tetragonal Mn₂Co₄GaP (No. 141) by r2SCAN => E_form -0.3 eV atom⁻¹
Na4VO4F (P21) by r2SCAN => E_form -2.4 eV atom⁻¹